{"compound": "TlAgMnSnBr6", "space_group": "R3", "method": "DFT-LDA", "formation enthalpy [eV per atom]": -0.79}
{"compound": "LiS", "space_group": "Fm-3m", "method": "RPA@r²SCAN", "formation enthalpy [eV per atom]": -0.67}
{"compound": "Ir2CoNiSi2", "space_group": "P3m1", "method": "optB88-vdW", "remark": "doubtful: it includes the strain energy of another functional's geometry", "formation enthalpy [eV per atom]": -0.35}
{"compound": "Ti2CoIrGe2", "space_group": "Pmc21", "method": "mBEEF", "formation enthalpy [eV per atom]": -0.73}
{"compound": "Hg3Sn2Se2Te3", "space_group": "C2/m", "method": "MACE-MPA-0 (machine-learned potential)", "formation enthalpy [eV per atom]": -0.18}
{"compound": "Hf2PdP", "space_group": "Cmcm", "method": "r2SCAN meta-GGA", "formation enthalpy [eV per atom]": -0.92}
{"compound": "BiInSb2Te6", "space_group": "C2", "system": "C2 order with 58% unlike pairs", "method": "HSE06 hybrid DFT", "remark": "doubtful: it includes the strain energy of another functional's geometry", "formation enthalpy [eV per atom]": -0.06}
{"compound": "PbAg2SnS4", "space_group": "I222", "method": "PET-OMAD-S (machine-learned potential)", "remark": "doubtful: it relaxed to a cell whose proportions differ from the given one's by over 8%", "formation enthalpy [eV per atom]": -0.30}
{"compound": "ordered Cd0.5Hg0.5VO3", "space_group": "P1", "system": "P1 order with 50% unlike pairs", "method": "DFT (PBEsol)", "formation enthalpy [eV per atom]": -1.86}
{"compound": "HfSbTe4", "space_group": "C2/m", "method": "RPA@r²SCAN", "formation enthalpy [eV per atom]": -0.46}
{"compound": "Lu3In5", "space_group": "Cmmm", "method": "DFT (PBEsol)", "formation enthalpy [eV per atom]": -0.41}
{"compound": "Sr4PBr5", "space_group": "C2/m", "method": "DFT (PBEsol)", "formation enthalpy [eV per atom]": -2.03}